Computed values

Q: What does r2SCAN give for neutral Co on the Ti site (site 2 of 3) in ScTi₅Co₆ (No. 71) (24-atom simulation cell, with respect to the elemental phases)?
A: The formation energy is 1.14 eV.

Q: What does LDA give for Sc on the Li site in ferroelectric lithium tantalate (No. 161) (1 of 8 replaced) (remark: doubtful: it includes the strain energy of another functional's geometry)?
A: The substitution energy is -0.45 eV.

Task: estimate the r2SCAN result for the (110) Co₂CuAl₃ surface (No. 123) (slab thickness = 10.0 Å).
Answer: mean distance to the nearest neighbour 2.441 Å, distance between the film's outermost nuclei 8.119 Å and shortest distance between two atoms 2.390 Å

Task: estimate the AM05 result for the (001) surface of HfNb2Sb (Cmcm) (3.6 Å film).
Answer: density of states within about 0.2 eV of the Fermi level 1.242 states/eV per atom